Formula, System, Functional, Remark, "Log10 of the net rate per site in s⁻¹, ignoring competing reactions (150 °C)", "Log10 of the net rate per site in s⁻¹, ignoring competing reactions (250 °C)", "Log10 of the net rate per site in s⁻¹, ignoring competing reactions (350 °C)", "Log10 of the net rate per site in s⁻¹, ignoring competing reactions (450 °C)"
amorphous SiO2 with a surface F density of 4.1 nm⁻², "reaction RuCp2 → Ru(C5H5)* + C5H5* (opening one of the surface's Si-O bonds; RuCp2 = bis(cyclopentadienyl)ruthenium), 1.45 nm² periodic slab, gas held at 10 Pa", transition-state theory on HSE06-D3(BJ)//r²SCAN+rVV10, "r2SCAN+rVV10 missed its lab check on sticking probabilities; one patch of a glass that a learned potential made; the product can fall back, so it assumes a further step that takes 1 s; the slab has a lower form", -44.4, -38.2, -34.0, -30.9